ordered InP0.5Sb0.5 (I-42d) | HSE06 | volume: 30.0 Å³/atom
Ti5W intermetallic (Cmmm) | PBEsol | volume: 16.4 Å³/atom
Ag2Cu7 intermetallic (Immm) | PET-OMat-S (machine-learned potential) | volume: 13.2 Å³/atom
Ir2Sn (Pnma) | r2SCAN | volume: 16.0 Å³/atom
Ni3PtCu12 (Im-3m) | PBEsol | volume: 11.4 Å³/atom
VOF2 (Imm2) | HSE06+D3 | volume: 12.3 Å³/atom
Nb5TiC6 (niobium titanium carbide) (C2/m) | PET-OMat-S (machine-learned potential) | volume: 11.2 Å³/atom
YSc2Ag3S6 (yttrium scandium silver sulfide) (P31m) | SCAN+rVV10 | volume: 21.3 Å³/atom
Zr2TiVC4 (zirconium titanium vanadium carbide) (R3m) | PBEsol | volume: 11.0 Å³/atom
Al5Si (P-62m) | MACE-MPA-0 (machine-learned potential) | volume: 15.9 Å³/atom
Ir5Pt (Cmmm) | PBEsol | volume: 14.2 Å³/atom
CsRbTe3 (cesium rubidium telluride) (Cmc2_1) | PET-OMAD-S (machine-learned potential) | volume: 40.9 Å³/atom